First-principles data

the aqueous cleavage of the Ga-O bond of GaCl2(H2O)-OGa(OH)2(H2O) (a cluster model of Ga2O3) by HCl, 3 further explicit waters, etchant at 1 mol/L, its parts already together, a path on which the metal first binds the new group; r2SCAN-D4/SMD//B3LYP-D4 (remark: this method missed its lab check; includes the metal's uptake of water; the metal may hold too few waters; forms with a further bridge, which can be much lower, were left out); ΔG_RC relative to isolated reactants (T = 25 °C) -37.4 kJ mol⁻¹; Gibbs free energy of the first transition state (Ga-Cl bond formation) relative to the separated reactants at 25 °C -5.3 kJ mol⁻¹; ΔG(separated reactants → intermediate) at 25 °C, with the bond still intact and a new ligand other than water on the metal -34.5 kJ mol⁻¹; Gibbs free energy change ΔG on going from the separated reactants to the second TS (Ga–O scission) at 25 °C -2.3 kJ mol⁻¹; Gibbs free energy of the product complex relative to the separated reactants at 25 °C -24.0 kJ mol⁻¹
amorphous Ga-Zn oxide (Ga:Zn = 1:5), O atom (neighbours Ga at 1.81 Å (which has 4 O), Zn at 1.95 Å (4 O), Zn at 1.95 Å (4 O); 3.22 Å from the defect) at an O vacancy (charge 0; the missing O was bonded to 1 Ga and 3 Zn; nearest metals Zn at 1.4 Å, Zn at 1.8 Å, Zn at 1.9 Å, Ga at 3.0 Å and Zn at 3.4 Å), 1 eV broadening, energy scale calibrated to ZnO's measured peak; r2SCAN with a full core hole (remark: such values missed their lab check; a learned potential made the glass; includes a lasting rearrangement of the glass); O K-edge onset energy (σ = 0.25 Mb) 531.95 eV; normalized first moment of the O K-edge XAS spectrum over 528–548 eV 538.62 eV; energy position of peak 1 of 3 in the O K-edge X-ray absorption near-edge structure 534.4 eV; energy of the 2nd of 3 peaks in the O K-edge XANES 537.8 eV; energy of the 3rd of 3 absorption maxima at the oxygen K edge 542.9 eV
bottom Pt(111) / wurtzite Al₀.₆₇Sc₀.₃₃N (0001) / top W(110) capacitor at short circuit, 8 cation planes thick, ordered alloy with zigzag chains of the rarer cation, fcc Pt and bcc W strained to fit the film, abrupt single-domain model; r2SCAN+rVV10 (remark: not checked against measurements); lower principal strain of the bottom electrode to fit the film (positive if tensile) 1.3 %; higher principal strain of the bottom electrode to fit the film (positive if tensile) 1.8 %; lower principal strain of the top electrode to fit the film (positive if tensile) -4.7 %; higher principal strain of the top electrode to fit the film (positive if tensile) 3.2 %
amorphous Si3N4 with 4.3 NH2 and 4.3 NH per nm², etch step (*N)2(*NH)SiF + HF(g) + NH3(g) → (*N)(*NH)SiF2 + *NH + NH3(g) (HF breaking the Si-N back bond (to *N), with NH3 as the proton's relay), at the Si that starts bonded to F at 1.61, N at 1.70, N at 1.78 and N at 1.82 Å, whose 1.78 Å bond breaks, 1.16 nm² cell; rev-vdW-DF2//r2SCAN+rVV10 (remark: not checked against measurements; one patch of a glass that a learned potential made; one site of one small amorphous model; the surface is metastable, as it has a lower form); coadsorption energy E_coads of both reactant molecules (negative = bound) -1.47 eV; energy of the separated products relative to the separated reactants for the best site found -1.90 eV
Si nitride Si-N scission by H₃PO₄ (Si(NH₂)₃-NH₂ cluster, aqueous phase), 1 extra explicit H2O, 1 M etchant, associative mechanism; PBE0-D3(BJ)/SMD//B3LYP-D4 (remark: this method missed its lab check; the change with temperature is unreliable; ωB97M-V's Si-N barriers are far below those from measured etch rates); log10 of the Eyring rate constant per bond (s⁻¹) at 80 °C and 1 M etchant 6.7; log10 of the Eyring rate constant per bond (s⁻¹) at 160 °C and 1 M etchant 8.3
aluminum vacancy (V_Al) in the vicinity of the Al₂O₃/Al₀.₂₅Ga₀.₇₅N(0001) interface, 4.1 Å inside Al₀.₂₅Ga₀.₇₅N from its N-polar (0001̄) interface with Al₂O₃ (interface 2), bonded to 4 N; HSE06 (remark: one site in one model; the defect moves or rebonds away from this site; this method missed its lab check); isotropic N-14 hyperfine coupling constant of the atom with the largest spin density, charge state +2 55.2 MHz
gas-phase dissociative ionization e⁻ + NbCl4(OSiMe3) → NbCl3(OSiMe3)⁺ + Cl + 2 e⁻; PBE0-D3(BJ)//ωB97X-D3(BJ) (remark: not checked against measurements); thermodynamic threshold energy at 0 K 9.94 eV
[Mo(C₄H₃O₆)(OH)(H₂O)₂] in aqueous solution, octahedral, triplet, ligand bound by 1 alcohol O and 2 carboxyl O, protonated at alcohol O; ligand, in any protonation state: L-tartrate; ωB97M-V/SMD//B3LYP-D4 with no outer waters; Mo partial atomic charge (IAO) 1.71 e; IAO charge on the L-tartrate ligand -1.74 e; mean IAO fragment charge per aquo ligand 0.21 e; IAO charge on the hydroxide ligand -0.38 e; most positive H atomic charge (IAO) 0.450 e; Mo spin population 1.88
[Ga(CH₂N₅)(CH₃N₅)(OH)₂(H₂O)] in aqueous solution, trigonal bipyramidal, singlet, ligand bound by 2 ring N, protonated at ring N; ligand, in any protonation state: 5-aminotetrazolate; B3LYP-D4/C-PCM with no outer waters; shortest bond length from Ga to the ligand's ring N 1.977 Å; longest bond length from Ga to the ligand's ring N 2.062 Å; shortest bond distance r(Ga–OH) 1.843 angstrom; longest Ga–O(hydroxo) distance 1.850 angstrom; Ga–OH2 bond length 2.256 angstrom
ordered Hf₀.₅Zr₀.₅O₂ [Pc], S replacing O (S_O), at an O site coordinated by 2 Hf and 2 Zr (mean distance 2.19 Å), magnetic moment 1 μB in charge state +5 and 0 μB in charge state +4, metastable configuration in charge state +5; HISS (remark: it has rearranged away from the named sites; one charge is never the lowest (negative U); an unsure charge correction; a lower structure may be missing; such values missed their lab check); vertical transition energy for radiative electron capture, initial charge state +5 4.65 eV
Ir(Me-amd)(CO)₂* → Ir(CH₃NC(CH₃)NCH₂)(CO)₂* + H* on Ir(111) with 6.2 CN nm⁻² preadsorbed, 1.61 nm² cell, Me-amd: N,N'-dimethylacetamidinate; harmonic transition-state theory on optB88-vdW//rev-vdW-DF2 (remark: the same calculation in rev-vdW-DF2 missed its lab check on clean surfaces' barriers; the layer rearranges into a higher form than its reference, and a lower one may exist; the search may have missed a lower arrangement of the layer); base-10 logarithm of the forward reaction rate constant in s⁻¹ at 200 °C 0.9; base-10 logarithm of the forward reaction rate constant in s⁻¹ at 300 °C 2.6; base-10 logarithm of the forward reaction rate constant in s⁻¹ at 400 °C 3.9; log10 of the unblocked reaction probability per gas-surface encounter at 300 °C (no blocking by the layer) 0.0
tetragonal (P42/nmc) HfO2 with Ce on 12.5% of the cation sites, clamped to the polar phase's (001) plane at 0% biaxial strain, in its own lowest orientation, one quasi-random Hf28Ce4O64 cell; LDA (remark: the same calculation in r2SCAN+rVV10 missed its lab check; the tetragonal cell is distorted, and is tetragonal only on average); ΔE relative to the polar Pca2_1 film 43.4 meV per formula unit
free-standing (101) slab of polar orthorhombic (Pca21) HfO₂ with 5 cation layers, polar axis [001], no adsorbates; HSE06 on r2SCAN+rVV10 geometries (remark: not checked against measurements; it may have no barrier to the lower form; only metastable); vacuum level on the side the polarization points toward minus that on the opposite side -1.73 eV
detachment of the cod ligand from CuO(cod)* on Cu(111), with cod staying adsorbed, cod: 1,5-cyclooctadiene; harmonic transition-state theory on optB88-vdW//rev-vdW-DF2 (remark: the same calculation in rev-vdW-DF2 missed its lab check on barriers; the saddle has no imaginary mode on a rigid slab); base-10 logarithm of the forward reaction rate constant in s⁻¹ at 200 °C 2.5; base-10 logarithm of the forward reaction rate constant in s⁻¹ at 300 °C 4.4; base-10 logarithm of the forward reaction rate constant in s⁻¹ at 400 °C 5.8; common logarithm of the rate constant of the back reaction in s⁻¹ per site, at 300 °C and unit coverages 12.2
Al₂O₃/SiO₂/(001) Si heterostructure, O atom (bonded to 2 Si at 1.63 to 1.66 Å with an angle of 133°; 3.6 Å from the defect's centre; 0.8 Å into the amorphous SiO2 from the Si/SiO2 interface at the channel's upper face) at a Si dangling bond (backed by three Si) (charge 0; spin moment 1 μB; 0.5 Å into the Si from the Si/SiO2 interface at the channel's upper face) in a stack; HSE06 (remark: one small model of the interface); ground-state O partial charge from intrinsic atomic orbitals -0.90 e
anatase TiO₂ [I4₁/amd], Cr replacing Ti (Cr_Ti), charge +1, spin 1/2, about Cs symmetry, nucleus: O with 1 Cr at 1.90 Å and 2 Ti at 1.96 to 1.98 Å, 1.9 Å from the atom with the most spin, mean of 2 alike; PBEsol on HSE06 geometries; ¹⁷O isotropic hyperfine coupling constant 2.42 MHz; anisotropic ¹⁷O hyperfine coupling constant b (A∥ = a + 2b) -5.78 MHz; ¹⁷O quadrupole coupling constant -2.91 MHz; Voronoi spin population of the atom 0.024 electrons
reaction RhCp(CO)2* → Rh(CO)2* + (Cp)* on Rh(211) precovered with 7.9 O per nm², simulation cell of 1.78 nm² in the surface plane; optB88-vdW//rev-vdW-DF2 (remark: the same calculation in rev-vdW-DF2 missed its lab check on clean surfaces' barriers; the layer rearranges into a higher form than its reference, and a lower one may exist); apparent activation energy relative to the gas-phase reactant -1.56 eV
initially clean W(110) with 14.2 O atoms added per nm², recoil ejection of O from the surface, T = 0 K, cell area A = 0.85 nm², outward recoil ⊥ surface, outermost O bound to 3 substrate W atoms; r²SCAN; mean d_O-W to the surface prior to the kick 2.05 angstrom; initial Bader charge of the O recoil atom -0.96 e; mean Bader charge ⟨q_W⟩ of its bonding partners before the recoil 0.93 e
clean C54-TiSi₂(001), C atom (in C6H7; bonded to H and 2 C, and to Ti of the surface; one of 4 alike) of reacted Pt(MeCp)Me3 (split into C3H9Pt (on Si and Ti) and C6H7 (on Ti)), coverage = 0.64/nm2; r2SCAN ΔSCF on r2SCAN+rVV10 geometries (remark: not checked against measurements; the thin slab distorts; the surface is metastable, as it has a lower form; other products may be lower); core-level C 1s binding-energy shift (relative to C bonded to H, 2 C and Pt in gaseous Pt(MeCp)Me3, a mean over 4 such atoms, after adding the adsorbate-free surface's work function) -1.94 eV; initial-state part of the C 1s shift (relative to C bonded to H, 2 C and Pt in gaseous Pt(MeCp)Me3, a mean over 4 such atoms, after adding the adsorbate-free surface's work function) 0.12 eV; final-state (screening) part of the C 1s shift (relative to C bonded to H, 2 C and Pt in gaseous Pt(MeCp)Me3, a mean over 4 such atoms, after adding the adsorbate-free surface's work function) -2.06 eV
N adatom on Au(111); transition-state theory on r2SCAN+rVV10 (remark: this method missed its lab check on barriers); hop frequency per pathway in the easiest direction at 25 °C 64 s⁻¹; hop frequency per pathway in the easiest direction at 100 °C 11000 s⁻¹; hop frequency per pathway in the easiest direction at 250 °C 4.1e+06 s⁻¹; hop frequency per pathway in the easiest direction at 400 °C 1.1e+08 s⁻¹
HfSiO₄ [I4₁/amd], F-vacancy pair (F_O–v_O), charge -1, atom: Hf with 6 O at 2.09 to 2.31 Å and 1 F at 2.21 Å, 2.2 Å from the defect; r2SCAN ΔSCF (remark: such values missed their lab check, which had only other elements; the frozen core may make Hf's shifts 10 to 20% too large); Hf 4f core-level binding energy shift from the defect-free crystal -1.04 eV; initial-state Hf 4f binding-energy shift with respect to the pristine crystal -0.43 eV; screening contribution to the Hf 4f binding-energy shift with respect to the pristine crystal -0.61 eV
reaction Ru(Me-amd)2(CO)2* → Ru(Me-amd)(CO)2* + Me-amd* on Al-terminated RuAl(100) precovered with 2.5 CH3 per nm², 1.61 nm² cell, Me-amd: N,N'-dimethylacetamidinate; RPBE//rev-vdW-DF2 (remark: the barrier may be far too high, as the path may not begin at the reactant's lowest pose; the clean surface was searched harder than the layer; DFT didn't follow the whole path; the clean surface's value is doubtful; it binds differently on the clean surface); ΔE_a,app (covered − clean), with gas-phase reference states -0.34 eV
MgSiO₃ with an amorphous structure, one H2O molecule, at one cell's bottleneck, in a ring of 1 Mg, 4 Si and 5 O atoms, centred 1.8 Å from the nearest atom of the undisturbed glass, closest contact H to O 1.57 Å; transition-state theory on r2SCAN+rVV10 (remark: not checked against measurements; a learned potential made the glass; bonds of the glass change; for the intact gas, which may also react with the glass; a lower path may be missing; uncertain by an order of magnitude or more; a real film may be far more permeable); log10(P in mol/m/s/Pa) for the given cell, dilute-gas regime, 200 °C -33.1; log10(P in mol/m/s/Pa) for the given cell, dilute-gas regime, 400 °C -28.1; log10(P in mol/m/s/Pa) for the given cell, dilute-gas regime, 900 °C -23.0
amorphous Ga-Zn mixed oxide with a molar Ga-to-Zn ratio of 1:1, O atom (bonded to 3 Ga; to 2 Ga without the defect; 3.59 Å from the defect) at an O vacancy holding one H (charge +1; as H on metal; the missing O was bonded to 2 Ga and 1 Zn; nearest metals Zn at 1.9 Å, Ga at 2.0 Å, Ga at 3.1 Å, Zn at 3.3 Å and Zn at 3.5 Å); HSE06 on r2SCAN geometries (remark: such values missed their lab check; a learned potential made the glass; the sign means little, as η is near 1); C_Q (e²qQ/h) of ¹⁷O -5.53 MHz
ScAl [Pm-3m], free-standing 0.58 nm diameter [111] nanowire, 8 atoms per repeat, as Al4Sc4; r²SCAN (remark: partly reconstructed from the ideal cut; magnetic here, unlike the bulk, perhaps spuriously); mean change in bond length after relaxation, relative to the as-cut structure -2.1 %; maximum internuclear distance across the wire 4.0 angstrom
Langmuir–Hinshelwood step Co(acac)3* + O* → Co(acac)2* + CH₃C(O)₂CHC(CH₃)O* over Co(0001), acac: acetylacetonate; optB88-vdW//rev-vdW-DF2 (remark: this method puts whole depositions too far uphill); reaction energy E_rxn, non-interacting separate adsorbates 0.45 eV
CdTe [F-43m], in hydrostatic tension; r²SCAN (remark: not checked against measurements; in r2SCAN an instability sets in before the peak); theoretical isotropic tensile strength σ_th (first peak in true stress) 6.29 GPa; average linear strain (engineering) at peak stress 14 %; σ_ideal/(3B) 0.052
amorphous In-Ga-Zn oxide (In:Ga:Zn = 2:1:1), Zn atom (neighbours O at 1.94, 1.96, 1.98 and 2.01 Å; nearest metal Zn at 2.77 Å), defect-free, quenched sample 8; r²SCAN (remark: not checked against measurements; a learned potential made the glass); Zn 1s binding energy shift without final-state effects, relative to the Zn average in the defect-free film -0.29 eV
monoclinic ZrO2 [P21/c], C on O's site next to Ca on Zr's site, charge -1, spin 1/2, on the O site with 3 Zr at a mean 2.09 Å, about C1 symmetry, nucleus: O with 3 Zr at 2.04 to 2.16 Å, 2.74 Å from the atom with the most spin; PBEsol on HSE06 geometries (remark: the sign means little, as η is near 1); ¹⁷O quadrupole coupling constant 0.32 MHz
2H-MoTe₂ (P63/mmc) with a substitutional Ti_Mo density of 5.4×10²⁰ cm⁻³ (4.17% of the Mo sublattice), bulk van der Waals crystal, ordered neutral dopants, lattice fixed at undoped-host r2SCAN+rVV10 values, mm2 (C2v) site, without spin-orbit coupling; r2SCAN on r2SCAN+rVV10 geometries (remark: not checked against measurements; another form is close in energy, and other methods may prefer it; its carriers are neither clearly free nor bound); doping-induced conduction band edge shift ΔE_c for the lowest split level (majority spin) -0.168 eV; spectral weight of the lowest level arising from conduction-band-edge splitting in the majority-spin channel 17 %; doping-induced shift of the second-lowest majority-spin CBM sublevel 0.013 eV; share of spectral weight in the second-lowest sublevel of the split CBM, majority spin 44 %; change on doping of the energy of the third-lowest level split off the conduction band edge, majority-spin channel 0.065 eV; majority-spin spectral weight of the third-lowest level of the split bottom of the conduction band 30 %
hydroxylated β-Ga₂O₃(010) with a terminal-OH coverage of 5.8 per nm² and a bridging-OH coverage of 5.8 per nm², reaction O-H* + Ti(NMe2)4 → O-Ti(NMe2)3* + HNMe2 (first ligand exchange), 1.37 nm² slab cell; transition-state theory on ωB97M-V//r2SCAN+rVV10 (remark: r2SCAN+rVV10 missed its lab check on barriers; a lower path may exist); log10[k(100 °C)/s⁻¹], starting from the adsorbed state 11.2; log10[k(200 °C)/s⁻¹], starting from the adsorbed state 11.4; log10[k(300 °C)/s⁻¹], starting from the adsorbed state 11.6; log10[k(400 °C)/s⁻¹], starting from the adsorbed state 11.7
the gas-phase protolysis MoH2Cp2 + CH3CH(CH3)OH → MoH(CH3CH(CH3)O)Cp2 + H2; r2SCAN-D4//ωB97X-D3(BJ) (remark: the same calculation in ωB97M-V missed its lab check on transition metals' reaction enthalpies); ΔH_r(T = 298 K) 14.6 kJ mol⁻¹